Y2O2(CN2) (P63/mmc) was studied in DFT (r2SCAN), where its frequency of the highest phonon mode equals 2229 cm⁻¹, its mean phonon frequency equals 462 cm⁻¹, its first-moment Debye temperature equals 887 K, its largest phonon band gap equals 717 cm⁻¹, its ZPE equals 86.0 meV atom⁻¹ and its specific heat capacity at constant volume c_V (T = 298 K) equals 0.503 kJ/(kg K). CuAlGeTe4 (I-4) was studied in r2SCAN+rVV10, where its frequency of the highest phonon mode equals 329 cm⁻¹, its highest LO phonon frequency at Γ equals 325 cm⁻¹, its mean phonon frequency equals 144 cm⁻¹, its first-moment Debye temperature equals 276 K, its largest phonon band gap equals 53 cm⁻¹ and its ZPE equals 26.8 meV atom⁻¹. CaInF5 (C2/c) was studied in DFT (r2SCAN), where its frequency of the highest phonon mode equals 627 cm⁻¹, its highest LO phonon frequency at Γ equals 627 cm⁻¹, its mean phonon frequency equals 246 cm⁻¹, its first-moment Debye temperature equals 473 K, its largest phonon band gap equals 33 cm⁻¹ and its ZPE equals 45.8 meV atom⁻¹. Ag₅Cu₂F₁₂ (No. 12) was studied in DFT (r2SCAN) (remark: has imaginary modes; may be too low, without LO-TO splitting), where its frequency of the highest phonon mode equals 506 cm⁻¹. Mn₂Se₆Ti (No. 12) was studied in r2SCAN+rVV10 (remark: has imaginary modes; may be too low, without LO-TO splitting), where its frequency of the highest phonon mode equals 309 cm⁻¹. HfPd₄Sb₄Zr₂ (No. 121) was studied in DFT (r2SCAN), where its frequency of the highest phonon mode equals 219 cm⁻¹, its mean phonon frequency equals 144 cm⁻¹, its first-moment Debye temperature equals 277 K, its largest phonon band gap equals 0 cm⁻¹, its ZPE equals 26.9 meV atom⁻¹ and its specific heat capacity at constant volume c_V (T = 298 K) equals 0.206 kJ/(kg K). O₇Ru₂Sr₃ (No. 68) was studied in DFT (r2SCAN) (remark: may be too low, without LO-TO splitting), where its frequency of the highest phonon mode equals 654 cm⁻¹. Cl₂Co₃O₁₀Se₄ (No. 12) was studied in r2SCAN+U, where its frequency of the highest phonon mode equals 906 cm⁻¹, its highest LO phonon frequency at Γ equals 901 cm⁻¹, its mean phonon frequency equals 321 cm⁻¹, its first-moment Debye temperature equals 616 K, its largest phonon band gap equals 74 cm⁻¹ and its ZPE equals 59.7 meV atom⁻¹. tetradymite (Bi₂STe₂) (No. 166) was studied in r2SCAN+rVV10, where its frequency of the highest phonon mode equals 231 cm⁻¹, its highest LO phonon frequency at Γ equals 228 cm⁻¹, its mean phonon frequency equals 101 cm⁻¹, its first-moment Debye temperature equals 194 K, its largest phonon band gap equals 0 cm⁻¹ and its ZPE equals 18.8 meV atom⁻¹. Within DFT (r2SCAN), CuF₂Sr₂Te₂ (No. 115) is found to have a frequency of the highest phonon mode of 312 cm⁻¹, a mean phonon frequency of 151 cm⁻¹, a first-moment Debye temperature of 290 K, a largest phonon band gap of 23 cm⁻¹, a ZPE of 28.1 meV atom⁻¹ and a specific heat capacity at constant volume c_V (T = 298 K) of 0.311 kJ/(kg K). CaYCuTe3 (P21/m) was studied in r2SCAN+rVV10, where its frequency of the highest phonon mode equals 213 cm⁻¹, its highest LO phonon frequency at Γ equals 213 cm⁻¹, its mean phonon frequency equals 115 cm⁻¹, its first-moment Debye temperature equals 221 K, its largest phonon band gap equals 0 cm⁻¹ and its ZPE equals 21.4 meV atom⁻¹. Within DFT (r2SCAN), O₆Pt₂Sr (No. 162) (remark: may be too low, without LO-TO splitting) is found to have a frequency of the highest phonon mode of 657 cm⁻¹. Within DFT (r2SCAN), AlBiO₆Pt (No. 163) (remark: may be too low, without LO-TO splitting) is found to have a frequency of the highest phonon mode of 660 cm⁻¹. Ta5Ga3 (I4/mcm) was studied in DFT (r2SCAN), where its frequency of the highest phonon mode equals 297 cm⁻¹, its mean phonon frequency equals 157 cm⁻¹, its first-moment Debye temperature equals 301 K, its largest phonon band gap equals 0 cm⁻¹, its ZPE equals 29.1 meV atom⁻¹ and its specific heat capacity at constant volume c_V (T = 298 K) equals 0.170 kJ/(kg K). In₂S₅Zn₂ (No. 186) was studied in r2SCAN+rVV10, where its frequency of the highest phonon mode equals 410 cm⁻¹. Within r2SCAN+rVV10, Cd₃Hg₂S₄Se (No. 119) is found to have a frequency of the highest phonon mode of 296 cm⁻¹ and a highest LO phonon frequency at Γ of 288 cm⁻¹. Within DFT (r2SCAN), stillwellite-type AsBBaO₅ is found to have a frequency of the highest phonon mode of 1127 cm⁻¹, a highest LO phonon frequency at Γ of 1120 cm⁻¹, a mean phonon frequency of 458 cm⁻¹, a first-moment Debye temperature of 880 K, a largest phonon band gap of 35 cm⁻¹ and a ZPE of 85.3 meV atom⁻¹. Within DFT (r2SCAN), AgBS₂ (No. 4) is found to have a frequency of the highest phonon mode of 919 cm⁻¹, a highest LO phonon frequency at Γ of 919 cm⁻¹, a mean phonon frequency of 304 cm⁻¹, a first-moment Debye temperature of 584 K, a largest phonon band gap of 224 cm⁻¹ and a ZPE of 56.6 meV atom⁻¹. Ir₂LaSi₂ (No. 139) was studied in DFT (r2SCAN), where its frequency of the highest phonon mode equals 404 cm⁻¹, its mean phonon frequency equals 212 cm⁻¹, its first-moment Debye temperature equals 406 K, its largest phonon band gap equals 138 cm⁻¹, its ZPE equals 39.4 meV atom⁻¹ and its specific heat capacity at constant volume c_V (T = 298 K) equals 0.194 kJ/(kg K). CdGa4P4S (R3m) was studied in DFT (r2SCAN), where its frequency of the highest phonon mode equals 394 cm⁻¹, its highest LO phonon frequency at Γ equals 390 cm⁻¹, its mean phonon frequency equals 235 cm⁻¹, its first-moment Debye temperature equals 450 K, its largest phonon band gap equals 25 cm⁻¹ and its ZPE equals 43.6 meV atom⁻¹. Cl₂O₃RbSeY (No. 2) was studied in DFT (r2SCAN), where its frequency of the highest phonon mode equals 862 cm⁻¹. Within DFT (r2SCAN), Bi₂O₈TaY (No. 65) (remark: has imaginary modes; may be too low, without LO-TO splitting) is found to have a frequency of the highest phonon mode of 739 cm⁻¹. AsSbSnZn (No. 9) was studied in r2SCAN+rVV10 (remark: may be too low, without LO-TO splitting), where its frequency of the highest phonon mode equals 239 cm⁻¹. Within DFT (r2SCAN), Al₂CaS₄ (No. 66) is found to have a frequency of the highest phonon mode of 532 cm⁻¹, a mean phonon frequency of 257 cm⁻¹, a first-moment Debye temperature of 494 K, a largest phonon band gap of 17 cm⁻¹, a ZPE of 47.9 meV atom⁻¹ and a specific heat capacity at constant volume c_V (T = 298 K) of 0.676 kJ/(kg K). NiAuF (Pmn21) was studied in DFT (r2SCAN), where its frequency of the highest phonon mode equals 447 cm⁻¹, its mean phonon frequency equals 188 cm⁻¹, its first-moment Debye temperature equals 361 K, its largest phonon band gap equals 40 cm⁻¹, its ZPE equals 35.0 meV atom⁻¹ and its specific heat capacity at constant volume c_V (T = 298 K) equals 0.250 kJ/(kg K). MnPt₃Se₈ (No. 166) was studied in r2SCAN+rVV10 (remark: may be too low, without LO-TO splitting), where its frequency of the highest phonon mode equals 275 cm⁻¹. Within DFT (r2SCAN), Heusler-type Mn₃Si is found to have a frequency of the highest phonon mode of 370 cm⁻¹, a mean phonon frequency of 247 cm⁻¹, a first-moment Debye temperature of 473 K, a largest phonon band gap of 0 cm⁻¹, a ZPE of 45.9 meV atom⁻¹ and a specific heat capacity at constant volume c_V (T = 298 K) of 0.457 kJ/(kg K). Nd₃O₇Ru (No. 38) was studied in DFT (r2SCAN), where its frequency of the highest phonon mode equals 735 cm⁻¹, its mean phonon frequency equals 316 cm⁻¹, its first-moment Debye temperature equals 606 K, its largest phonon band gap equals 0 cm⁻¹, its ZPE equals 58.8 meV atom⁻¹ and its specific heat capacity at constant volume c_V (T = 298 K) equals 0.341 kJ/(kg K). Within r2SCAN+U, Ba₂FO₃V (No. 59) is found to have a frequency of the highest phonon mode of 672 cm⁻¹, a highest LO phonon frequency at Γ of 668 cm⁻¹, a mean phonon frequency of 257 cm⁻¹, a first-moment Debye temperature of 494 K, a largest phonon band gap of 0 cm⁻¹ and a ZPE of 47.9 meV atom⁻¹. Within r2SCAN+rVV10, Ag₂As₂Se₅ (No. 12) is found to have a frequency of the highest phonon mode of 281 cm⁻¹. BiCa₂MgN (No. 123) was studied in DFT (r2SCAN) (remark: may be too low, without LO-TO splitting), where its frequency of the highest phonon mode equals 461 cm⁻¹. Cr₃KS₅ (No. 12) was studied in DFT (r2SCAN), where its frequency of the highest phonon mode equals 400 cm⁻¹, its highest LO phonon frequency at Γ equals 393 cm⁻¹, its mean phonon frequency equals 235 cm⁻¹, its first-moment Debye temperature equals 451 K, its largest phonon band gap equals 0 cm⁻¹ and its ZPE equals 43.7 meV atom⁻¹.